| formula | space group | system | method | remark | result | experiment |
|---|---|---|---|---|---|---|
| NbW$_{2}$MoSe$_{8}$ | No. 25 | selenium-site chlorine (site 1 of 4), 1 of 16 replaced | PBE+D3(BJ) | - | density of states within about 0.4 eV of the Fermi level 0.253 states/eV per atom | - |
| TiO$_{2}$(010) slab | No. 62 | d$_{slab}$ = 9.4 Å | r2SCAN | - | ionization potential 7.68 eV | TiO2 (phase not stated): ionisation energy 7.3 eV |
| Pd$_{5}$CdSe | No. 123 | cadmium-site aluminum, 1 of 4 replaced | PBE | - | substitution energy -1.29 eV | - |
| SnSeS(110) slab | No. 74 | d$_{slab}$ = 5.3 Å | r2SCAN | - | calculated smallest direct gap 1.365 eV | - |
| Ag$_{3}$PS$_{3}$ | No. 161 | - | PBEsol | - | hole mass (harmonic mean over directions) 0.518 m_e | - |
| Mg$_{2}$Zn$_{3}$O$_{5}$ | No. 160 | neutral missing zinc atom (site 1 of 3), calculated in a cell of 30 atoms | PBE | doubtful: the moment doesn't fit the electron count, so bands are partly filled on this k-mesh | net spin moment of the cell 1.758 μB; largest spin moment on one atom 0.335 μB | - |
| A-La$_{2}$O$_{3}$ | - | neutral fluorine at an interstitial site, calculated in a cell of 30 atoms | r2SCAN | - | calculated widest gap near the Fermi level 4.442 eV; calculated gap between filled and empty levels 0.000 eV | undoped La2O3 (P-3m1): band gap 6.0 eV (indirect, approximate) |
| orthorhombic perovskite LaGaO$_{3}$(001) slab | - | d$_{slab}$ = 11.0 Å | PBE+D3 | - | ionization potential 6.13 eV | - |
| SiO2 | Cc | (010) surface, 4.4 Å film | PBE | - | ionization potential 8.26 eV | SiO2 (amorphous): ionisation energy 9.4 eV |
| FeCo | Pm-3m | - | PBEsol | - | magnetic moment 2.21 μB/atom | saturation moment per atom 2.4 μB (nearly complete atomic order) |
| Au$_{2}$In$_{3}$Sn(10$\bar{1}$1) slab | No. 166 | d$_{slab}$ = 4.0 Å | SevenNet-l3i5 (machine-learned potential) | - | surface energy 0.46 J/m2 | - |
| TaNbAsP(010) slab | No. 44 | d$_{slab}$ = 3.4 Å | PBEsol | doubtful: it includes the strain energy of another functional's geometry | surface energy 2.06 J/m2 | - |